DFT results

vapor-phase ligand metathesis of Si(CH$_3$)$_4$ with AlH$_3$ giving SiH(CH$_3$)$_3$ and AlH$_2$(CH$_3$) / transition-state theory with Eckart tunneling on ωB97M-V//ωB97X-D3(BJ) (remark: not checked against measurements) / log₁₀ reaction probability per collision (100 °C, high-pressure limit): -17.3 / log₁₀ reaction probability per collision (200 °C, high-pressure limit): -14.6 / log₁₀ reaction probability per collision (300 °C, high-pressure limit): -12.8 / log₁₀ reaction probability per collision (400 °C, high-pressure limit): -11.6
clean Mo(110), reaction [C4H9S]* + TaCl5 → Cl* + [C4H9S]TaCl4* at a full inhibitor layer of butanethiol (bound by BuSH → C4H9S* + ½ H2; 5.9 per nm²), less one molecule per cell,, 1.54 nm² cell, gas at 10 Pa / transition-state theory on r2SCAN+rVV10 (remark: not checked against measurements; from a constrained structure, not a true saddle; the top may be a constrained point on the way into the layer; with estimated vibrations) / log10 of the reaction probability per surface collision at 400 °C: -8.3
TiN(100) (clean surface), reaction Mo(MeCp)(CO)2(NO) → O* + C8H7MoNO2* (Mo(MeCp)(CO)2(NO) = dicarbonyl(methylcyclopentadienyl)(nitrosyl)molybdenum) at a full inhibitor layer of acetylacetone (enol) (bound by Hacac → C5H7O2* + ½ H2; 3.4 per nm²), 1.78 nm² cell, gas at 10 Pa / transition-state theory on r2SCAN+rVV10 (remark: not checked against measurements; with estimated vibrations) / log10 of the reaction probability per surface collision at 250 °C: -19.8
gas-phase abstraction Rh(C2H4)2(acac) + CH3 → Rh(CH3C(O)CHC(CH2)O)(C2H4)2 + CH4, acac: acetylacetonate / transition-state theory with Eckart tunneling on ωB97M-V//ωB97X-D3(BJ) (remark: not checked against measurements) / log₁₀ reaction probability per collision (100 °C, high-pressure limit): -8.4 / log₁₀ reaction probability per collision (200 °C, high-pressure limit): -7.5 / log₁₀ reaction probability per collision (300 °C, high-pressure limit): -6.9 / log₁₀ reaction probability per collision (400 °C, high-pressure limit): -6.4
gas-phase reaction Si(OCH3)3(CH2CH2CH3) + cyclo[NHSiH2NHSiH2] → Si(OCH3)2(CH2CH2CH3)(cyclo[NSiH2NHSiH2]) + CH3OH, second reactant: a molecular model of a silazane ring of two Si; surface modeled: silicon nitride / transition-state theory with Eckart tunneling on ωB97M-V//ωB97X-D3(BJ) (remark: not checked against measurements; a structure keeps a stray imaginary mode) / log₁₀ reaction probability per collision (100 °C, high-pressure limit): -23.4 / log₁₀ reaction probability per collision (200 °C, high-pressure limit): -20.0 / log₁₀ reaction probability per collision (300 °C, high-pressure limit): -17.8 / log₁₀ reaction probability per collision (400 °C, high-pressure limit): -16.1
gas-phase reaction Ru(C2H5)Cp(CO)2 + Si(OH)(NH2)3 → Ru(OSi(NH2)3)(C2H5)(CO)2 + CpH, second reactant: a molecular model of a silanol on nitride; surface modeled: silicon nitride / transition-state theory with Eckart tunneling on ωB97M-V//ωB97X-D3(BJ) (remark: not checked against measurements; another of the model's groups binds in the highest saddle, which may lie too low; part of the path wasn't followed, so the barrier may be higher) / log₁₀ reaction probability per collision (100 °C, high-pressure limit): -19.5 / log₁₀ reaction probability per collision (200 °C, high-pressure limit): -17.1 / log₁₀ reaction probability per collision (300 °C, high-pressure limit): -15.5 / log₁₀ reaction probability per collision (400 °C, high-pressure limit): -14.4
gas-phase silylation NiCp2 + SiH4 → Ni(SiH3)Cp + CpH / transition-state theory with Eckart tunneling on ωB97M-V//ωB97X-D3(BJ) (remark: not checked against measurements) / log₁₀ reaction probability per collision (100 °C, high-pressure limit): -26.8 / log₁₀ reaction probability per collision (200 °C, high-pressure limit): -21.8 / log₁₀ reaction probability per collision (300 °C, high-pressure limit): -18.5 / log₁₀ reaction probability per collision (400 °C, high-pressure limit): -16.2
vapor-phase ligand metathesis of Rh(CH$_2$CHCH$_2$)$_3$ with AlI$_3$ giving Rh(CH$_2$CHCH$_2$)$_2$I and Al(CH$_2$CHCH$_2$)I$_2$ / transition-state theory with Eckart tunneling on ωB97M-V//ωB97X-D3(BJ) (remark: not checked against measurements; overstated, as the saddle lies below the reactants) / log₁₀ reaction probability per collision (100 °C, high-pressure limit): -3.7 / log₁₀ reaction probability per collision (200 °C, high-pressure limit): -2.7 / log₁₀ reaction probability per collision (300 °C, high-pressure limit): -3.0 / log₁₀ reaction probability per collision (400 °C, high-pressure limit): -3.6